Computed values

1. Sr4CmTi5O15 (space group #12): r2SCAN+U site moments (Cm) 6.66 μB
2. strontium silver fluoride SrAg5F8 (space group #119): r2SCAN field gradient Vzz (Sr) 6.75 ×10²¹ V/m², field gradient's asymmetry (Sr) 0.00, quadrupole coupling size (Sr) 49.8 MHz, highest NQR line (Sr) 8.29 MHz
3. Hf4C2BiS (space group #187): r2SCAN nearest neighbours (Hf–C) 2.29 Å, nearest neighbours (Hf–S) 2.67 Å, nearest neighbours (Hf–Bi) 3.10 Å
4. Cs2Pb2Cl5F (space group #38): r2SCAN shifted to the HSE06 gap + SOC theoretical onset above band gap 0.08 eV, onset of direct absorption at 10 per μm 3.41 eV, direct absorption at 589 nm 0.00 per μm, efficiency of an ideal solar cell 0.5 μm thick by direct absorption 16.8 %